DFT-r2SCAN run on Am2Ra3O7 (#139) finished: d_NN(Am–O) = 2.19 Å, d_NN(Ra–O) = 2.69 Å
DFT-r2SCAN run on Zn3Ce (#63) finished: nearest-neighbour spacing d(Zn–Zn) = 2.49 Å, d_NN(Ce–Zn) = 3.06 Å
r2SCAN+rVV10 run on GdTa6Cl18 (R-3) finished: d_NN(Ta–Cl) = 2.44 Å, d_NN(Gd–Cl) = 2.67 Å
r2SCAN+rVV10 run on SnTiK2Cl8 (#10) finished: d_NN(Ti–Cl) = 2.33 Å, d_NN(Sn–Cl) = 2.66 Å, d_NN(K–Cl) = 2.97 Å
DFT-r2SCAN run on Al4Ir5Hf (#123) finished: d_NN(Ir–Al) = 2.57 Å, d_NN(Hf–Ir) = 2.85 Å
DFT-r2SCAN run on Ac2Ti2O5S2 (I4/mmm) finished: d_NN(Ti–O) = 1.79 Å, d_NN(Ac–O) = 2.63 Å, d_NN(Ac–S) = 2.95 Å
r2SCAN+rVV10 run on LaBa2S3 (#12) finished: d_NN(La–S) = 2.96 Å, d_NN(Ba–S) = 3.09 Å
DFT-r2SCAN run on Ta4BaO11 (#182) finished: d_NN(Ta–O) = 1.96 Å, d_NN(Ba–O) = 2.60 Å
DFT-r2SCAN run on AlCr6P (#200) finished: nearest-neighbour spacing d(Cr–Cr) = 2.22 Å, d_NN(Cr–P) = 2.53 Å, d_NN(Cr–Al) = 2.56 Å
DFT-r2SCAN run on Tl2Np2O7 (C2/m) finished: d_NN(Np–O) = 1.83 Å, d_NN(Tl–O) = 2.61 Å
DFT-r2SCAN run on Ga2Au2Sb (#194) finished: d_NN(Au–Ga) = 2.60 Å, d_NN(Au–Sb) = 2.91 Å
r2SCAN+rVV10 run on Bi2Y6SbSe3 (#12) finished: d_NN(Y–Se) = 2.92 Å, d_NN(Y–Sb) = 3.03 Å, d_NN(Y–Bi) = 3.08 Å
r2SCAN+rVV10 run on Ca6Bi3As (P21/c) finished: d_NN(Ca–As) = 2.86 Å, d_NN(Ca–Bi) = 3.08 Å
DFT-r2SCAN run on ZnPd7Sr2P3 (#119) finished: d_NN(Pd–P) = 2.36 Å, nearest-neighbour spacing d(Pd–Pd) = 2.72 Å, d_NN(Pd–Zn) = 2.72 Å, d_NN(Sr–P) = 3.10 Å
r2SCAN+rVV10 run on NpLa3Tl4S8 (#166) finished: d_NN(Np–S) = 2.83 Å, d_NN(La–S) = 2.88 Å, d_NN(Tl–S) = 3.24 Å
DFT-r2SCAN run on Mg3K2O4 (#15) finished: d_NN(Mg–O) = 1.94 Å, d_NN(K–O) = 2.73 Å
DFT-r2SCAN run on Pd12Al3Bi (P4/mmm) finished: d_NN(Pd–Al) = 2.70 Å, nearest-neighbour spacing d(Pd–Pd) = 2.72 Å, d_NN(Pd–Bi) = 2.79 Å
r2SCAN+rVV10 run on C5H6N10O (P-1) finished: d_NN(H–N) = 1.01 Å, d_NN(C–N) = 1.30 Å, d_NN(O–N) = 1.35 Å
DFT-r2SCAN run on Gd3CeS6 (#11) finished: d_NN(Gd–S) = 2.70 Å, d_NN(Ce–S) = 2.92 Å
DFT-r2SCAN run on Sn4Au3NiLa2 (#115) finished: d_NN(Au–Sn) = 2.66 Å, d_NN(Ni–Sn) = 2.66 Å, d_NN(La–Ni) = 3.45 Å
r2SCAN+rVV10 run on Al5AgSe8 (#111) finished: d_NN(Al–Se) = 2.36 Å, d_NN(Ag–Se) = 2.62 Å
DFT-r2SCAN run on PdNi2Co3 (#12) finished: nearest-neighbour spacing d(Co–Co) = 2.39 Å, nearest-neighbour spacing d(Ni–Ni) = 2.41 Å, d_NN(Ni–Pd) = 2.55 Å
r2SCAN+rVV10 run on C10H22N4S2 (#14) finished: d_NN(H–N) = 1.06 Å, d_NN(C–H) = 1.09 Å, d_NN(C–N) = 1.18 Å, d_NN(C–S) = 1.62 Å
r2SCAN+rVV10 run on KHC4O4F2 (#57) finished: d_NN(H–O) = 1.19 Å, d_NN(C–O) = 1.23 Å, d_NN(C–F) = 1.34 Å, d_NN(K–O) = 2.79 Å